First-principles data

Σ3(112) Cu GB with O inserted in cavity 1; DFT-r2SCAN; GB segregation energy E_seg per defect: -0.861 eV; grain-boundary energy γ_GB: -0.203 J m⁻²; excess volume: 0.530 angstrom; resistance-area product: 1.153 fΩ m²
Σ27(115) cobalt grain boundary with hydrogen segregated to interstitial positions 1 and 2 and silicon to the tight substitutional position; PET-OMATPES (a learned potential); GB segregation energy E_seg per defect: -0.21 eV; grain-boundary energy γ_GB: 0.581 J m⁻²; excess volume: 0.923 angstrom
S-decorated Cu Σ5(210) grain boundary (one S in void 1, one substituting for Cu at the compressed site); PET-MAD (a learned potential); GB segregation energy E_seg per defect: -0.544 eV; grain-boundary energy γ_GB: -0.249 J m⁻²; excess volume: 2.42 angstrom
Σ13(320) CSL boundary in Mo with solute B placed interstitially at site no. 1; DFT-r2SCAN; GB segregation energy E_seg per defect: -3.32 eV; grain-boundary energy γ_GB: 0.466 J m⁻²; excess volume: 0.337 angstrom
Cu Σ11(113) with C_i at GB site 1, C_Cu at the loose site and S_Cu at the tight site (cell ×3); DFT-r2SCAN; GB segregation energy E_seg per defect: -0.748 eV; grain-boundary energy γ_GB: -0.775 J m⁻²; excess volume: 1.09 angstrom; resistance-area product: 1.048 fΩ m²
Mo Σ3(111) with substitutional O at the compressed GB site; PET-MAD (a learned potential); GB segregation energy E_seg per defect: -2.17 eV; excess volume: 0.526 angstrom
Ru (10-11) grain boundary with substitutional S at the tight site in a 2-fold supercell; PET-MAD (a learned potential); GB segregation energy E_seg per defect: -0.556 eV; excess volume: 0.490 angstrom
(10-13) grain boundary in Ru, second form, with S in hole 1 and C for its tight atom; PET-MAD (a learned potential); GB segregation energy E_seg per defect: -0.735 eV; excess volume: 0.921 angstrom
Σ7 twist (111) grain boundary in Cu, second form, with its roomy atom taken out and its tight atom taken out; PET-MAD (a learned potential); GB segregation energy E_seg per defect: 0.0545 eV; grain-boundary energy γ_GB: 1.68 J m⁻²; excess volume: 0.789 angstrom
Cu Σ19(116) GB with C segregated interstitially to sites 1 and 3 and substitutionally to the large-volume site; PET-MAD (a learned potential); GB segregation energy E_seg per defect: -0.77 eV; grain-boundary energy γ_GB: -0.155 J m⁻²; excess volume: 0.749 angstrom
a Σ5(310) grain boundary in Mo with S for its tight atom; PET-MAD (a learned potential); GB segregation energy E_seg per defect: -2.56 eV; grain-boundary energy γ_GB: -0.965 J m⁻²; excess volume: 0.746 angstrom
a Σ5(210) grain boundary in Rh with P in hole 1 and its roomy atom taken out; PET-MAD (a learned potential, grain ang: 16, relaxed ang: 12); GB segregation energy E_seg per defect: -1.54 eV; excess volume: 1.61 angstrom
Σ3(111) grain boundary in W, second form, with S for its roomy atom; PET-MAD (a learned potential); GB segregation energy E_seg per defect: -2.03 eV; excess volume: 0.866 angstrom
Σ17(530) boundary in tungsten with one Cl atom inserted in cavity 1 and another in cavity 3; PET-MAD (a learned potential); GB segregation energy E_seg per defect: -4.10 eV; grain-boundary energy γ_GB: -2.03 J m⁻²; excess volume: 1.42 angstrom
a Σ5 twist (100) grain boundary in Cu with S in hole 1 and O in hole 2 and S for its tight atom; PET-MAD (a learned potential); GB segregation energy E_seg per defect: -0.373 eV; grain-boundary energy γ_GB: 0.26 J m⁻²; excess volume: 1.25 angstrom
Σ13(134) molybdenum grain boundary containing a monovacancy at the compressed site, C substituted at the spacious site and one O atom in interstitial void 3; r2SCAN (VASP, on a learned potential's structure, coarse mesh); GB segregation energy E_seg per defect: -1.16 eV; grain-boundary energy γ_GB: 1.72 J m⁻²